DFT results

| Formula | Case | Functional | Remark | Change in work function after coating (Δφ) [eV] |
|---|---|---|---|---|
| clean β-Mo$_{2}$N (001) surface | ordered monolayer of the amine C4H11N (R-NH2 → RNH2*, R = butyl), 5.54 molecules per nm², 1 per cell | r2SCAN+rVV10 on rev-vdW-DF2 geometries | this kind of calculation missed its lab check; r2SCAN+rVV10's magnetism here may be an artefact; such changes were mostly too negative | -2.53 |
| clean platinum (111) surface | ordered monolayer of the alkyne C10H18 (R-C≡CH → RCC* + ½ H2, R = octyl), 3.75 molecules per nm², 1 per cell | rev-vdW-DF2 | this kind of calculation missed its lab check; such changes were mostly too negative | -2.35 |